SrIrZnSn in R3m, No. 160, substitutional antimony impurity at the tin site, site fraction 1/8 by r2SCAN+rVV10 (remark: doubtful) → energy of substitution -0.31 eV